Calculated properties

1. clean β-Ga₂O₃(010) slab, F atom (in F4Mo; bonded to Mo, and to Ga of the surface; F-Mo 2.15 Å, F-surface Ga 1.87 Å) of reacted MoF6 (split into F4Mo (on Ga and O) and 2 × F (on Ga)), adsorbed at an areal density of 0.73/nm²: HSE06 ΔSCF on r2SCAN+rVV10 geometries (remark: not checked against measurements; the surface is metastable, as it has a lower form; other products may be lower) core-level F 1s binding-energy shift (relative to F bonded to Mo in gaseous MoF6) -1.81 eV